Calculated properties

monoclinic HfO2 (P21/c), Zr on Hf's site, charge -1, spin 1/2, about C1 symmetry, nucleus: Hf with 7 O at 2.06 to 2.25 Å, 3.41 Å from the atom with the most spin by PBEsol on HSE06 geometries (remark: hardly checked against measurements for such a metal; the orbital term is left out, and may be large; the isotropic part lacks core polarization) => ¹⁷⁷Hf isotropic hyperfine parameter a$_{iso}$ 12.4 MHz, b(¹⁷⁷Hf) in A∥ = a + 2b -0.99 MHz